Simulation summary

At the HSE06 hybrid DFT level, yttrium replacing zirconium next to chlorine replacing oxygen in monoclinic zirconia (charge +1, spin 1/2, on the O site with 3 Zr at a mean 2.09 Å, about C1 symmetry, nucleus: Zr with 7 O at 2.04 to 2.28 Å, 2.21 Å from the atom with the most spin) (remark: this charge is never the stable one; the isotropic part is numerically unsure by about 3 MHz; the isotropic part lacks core polarization) shows a ⁹¹Zr hyperfine interaction tensor eigenvalue closest to zero of 7.47 MHz, a ⁹¹Zr principal hyperfine coupling constant of intermediate magnitude of 8.08 MHz and a ⁹¹Zr hyperfine interaction tensor eigenvalue of greatest magnitude of 9.26 MHz.